DFT results

Hf on Al's site next to a vacancy of N in wurtzite AlN (space group P63mc) (charge -1, spin 1/2, about C1 symmetry, nucleus: Al with 4 N at 1.87 to 1.90 Å, 5.28 Å from the atom with the most spin) was studied in PBEsol on HSE06 geometries (remark: the isotropic part lacks core polarization), where its a_iso(²⁷Al) equals 29.7 MHz and its b(²⁷Al) = (A∥ − A_iso)/2 equals 1.98 MHz.
Rh_i in corundum (alumina) (charge 0, spin 1/2, about C1 symmetry, nucleus: Al with 5 O at 1.78 to 2.20 Å and 1 Rh at 2.16 Å, 2.16 Å from the atom with the most spin) was studied in DFT-HSE06 (remark: the isotropic part lacks core polarization), where its a_iso(²⁷Al) equals -69.7 MHz and its b(²⁷Al) = (A∥ − A_iso)/2 equals -1.20 MHz.